First-principles data

Within hybrid DFT (HSE06), CrFeSb4 (P2/m, no. 10) is found to have a computed energy gap of 0.0 eV.
Pb5Se2Te3(1 0 0) surface (I4/mmm, no. 139) (8.9 Å thick layer) was studied in HSE12, where its ionization potential (IP) equals 5.1 eV.
A neutral Al-on-As antisite (next to 4 Al) in GaAl5P4As2 (P3m1) (36-atom cell, from the pure elements) was studied in BEEF-vdW (remark: doubtful: it includes the strain energy of another functional's geometry), where its formation energy equals 3.7 eV.
Sn_{Sb} in Cs2PbSbH (P2_1/m, no. 11) (1/8 substitution) was studied in HSE06+SOC, where its computed widest band gap in the vicinity of the Fermi level equals 0.730 eV, its computed energy gap between occupied and unoccupied states equals 0.730 eV, its net spin magnetisation per cell equals 0.989 Bohr magnetons, its highest spin magnetic moment among all atomic sites equals 0.302 Bohr magnetons and its max. abs. orbital moment on a single atom equals 0.001 Bohr magnetons.
Within PBEsol+DMFT, CaNiAgGe (P4/nmm, no. 129) is found to have a max. long-lived d moment (PM state) of 0.074 Bohr magnetons, a largest unscreened (instantaneous) d-shell local moment of 0.978 Bohr magnetons and a quasiparticle mass renormalisation of 1.122.
A neutral Mg-on-Ga antisite in MgZnGa2Al2O8 (Imm2) (28-atom cell, from the pure elements) was studied in DFT (r2SCAN), where its formation energy equals 0.6 eV.
The (010) surface of BiNbO4 (C2/c) (16.8 Å film) was studied in hybrid DFT (HSE06), where its average nearest-neighbor distance ⟨dNN⟩ equals 1.942 angstrom, its vertical distance between the film's topmost and bottommost nuclei equals 16.00 angstrom and its shortest interatomic distance d_min equals 1.780 angstrom.
Nb6Cu7(10-11) surface (R-3m, no. 166) (12.6 Å thick layer) was studied in DFT-PBEsol, where its density of states within about 0.2 eV of the Fermi energy equals 0.961 states/eV per atom.